## Ti2Al3(100) surface (space group I4/mmm), film 4.2 angstroms in thickness
hybrid DFT (HSE06) results
E_vac − E_F: 3.68 eV